At the transition-state theory on optB88-vdW//r2SCAN+rVV10 level, the reaction MoOCl4 → MoOCl3* + Cl* (with one of the surface's O pulled off it and onto the Mo in the product's settled form) on amorphous HfO2 with 6.7 F per nm² (1.19 nm² cell, gas at 10 Pa) (remark: r2SCAN+rVV10 missed its lab check on sticking probabilities; a lower path may exist; an unconfirmed saddle; one patch of a glass that a learned potential made; the product can fall back, so it assumes a further step that takes 1 s; the slab has a lower form; with estimated vibrations) shows a log10 of the site-normalized net reaction rate in s⁻¹ at 150 °C, with competing channels neglected of 1.6, a log10 of the site-normalized net reaction rate in s⁻¹ at 250 °C, with competing channels neglected of 2.9, a log10 of the site-normalized net reaction rate in s⁻¹ at 350 °C, with competing channels neglected of 0.9 and a log10 of the site-normalized net reaction rate in s⁻¹ at 450 °C, with competing channels neglected of -1.0.